First-principles data

Q: What does perturbation theory (r²SCAN) give for Cu₂AuTaTe₄ in P4̄2m (temperature: 900, bands: hse06, carriers: electrons, doping: 19)?
A: The high-frequency dielectric constant used as input to AMSET is 9.2.

Task: estimate the perturbation theory (r²SCAN) result for Cu₆HfTaTe₇I in Cm.
Answer: high-frequency dielectric constant used as input to AMSET 8.2

Q: What does perturbation theory (r²SCAN) give for Zn₂Ga₃RhO₈ in R3̄m (temperature: 300, bands: hse06, carriers: electrons, doping: 19)?
A: The high-frequency dielectric constant used as input to AMSET is 4.4.

Task: estimate the perturbation theory (r²SCAN) result for NaCu₃TiSe₄ in P4̄3m (temperature: 900, bands: hse06, carriers: electrons, doping: 19).
Answer: high-frequency dielectric constant used as input to AMSET 6.3

Task: estimate the perturbation theory (r²SCAN) result for CsScSe₂ in R3̄m (temperature: 300, bands: hse06, carriers: electrons, doping: 19).
Answer: high-frequency dielectric constant used as input to AMSET 6.0

Q: What does perturbation theory (r²SCAN) give for Ag₂ZnGeTe₄ in I4̄ (temperature: 300, bands: hse06, carriers: electrons, doping: 19)?
A: The high-frequency dielectric constant used as input to AMSET is 11.8.

Q: What does perturbation theory (r²SCAN) give for CuCdAuSiTe₄ in I4̄ (temperature: 300, bands: hse06, carriers: electrons, doping: 19)?
A: The high-frequency dielectric constant used as input to AMSET is 12.3.

Q: What does perturbation theory (r²SCAN) give for ZnInON in Pca2₁?
A: The high-frequency dielectric constant used as input to AMSET is 6.8.